With r²SCAN, we obtain for CsAg$_2$TlCl$_4$ in P2/m a mean Ag-site bond distance (CN = 6) of 2.824 Å. With r²SCAN, we obtain for RbAgSb2S4 in C2 a mean Ag-site bond distance (CN = 6) of 3.102 Å. Calculations on Ag$_2$LaYSe$_4$ in P2/m with r²SCAN yield a mean Ag-site bond distance (CN = 6) of 2.931 Å.